Crystal, Method, Remark, W_Ru–V_Ru pair migration barrier along [-12-1-3] [eV], "Migration barrier of the pair of substitutional W and a vacancy on Ru sites (in the plane, perpendicular to [-12-1-3]) [eV]", Migration activation energy Em of interstitial(cy) W parallel to [-12-1-3] [eV], "Migration barrier of the W interstitial or interstitialcy (in the plane, perpendicular to [-12-1-3]) [eV]"
W diffusion along the (21-31) twin boundary in hcp Ru, RPBE, the same calculation in r2SCAN missed its lab check, 1.82, 1.82, 1.43, 1.82